{"compound": "rhombohedral Sb2Te3", "space_group": "R-3m, no. 166", "system": "titanium interstitial", "method": "HSE", "remark": "this charge state isn't settled", "minimum Ti–Te interatomic distance in charge state +3 [Å]": 2.80, "minimum Ti–Te interatomic distance in charge state +2 [Å]": 2.89}
{"compound": "Ti_Mo defect in a free-standing 2H-MoTe2 monolayer", "method": "HSE", "remark": "such sites, shapes and spins missed their lab check", "d_NN(Ti–Te), q = +1 [Å]": 2.74, "Bader partial charge on the Ti atom, cell charge +1 [e]": 1.45, "d_NN(Ti–Te), q = 0 [Å]": 2.72, "Bader partial charge on the Ti atom, cell charge 0 [e]": 1.44, "net spin polarization N_↑ − N_↓ in the -1 charge state [Bohr magnetons]": 1, "d_NN(Ti–Te), q = -1 [Å]": 2.70}